Computed values

- a regular O atom near the interface of amorphous SiO2 on amorphous InGaZnO4 (model 2), 0.5 Å into the amorphous InGaZnO4 from interface 2, total charge +1, reaction: O-H → H on another O, sought towards the channel's middle: DFT-HSE06 (remark: one path at one site in one model; not checked against measurements) forward barrier 0.05 eV, reverse barrier 0.15 eV, reaction energy (final less initial state) -0.10 eV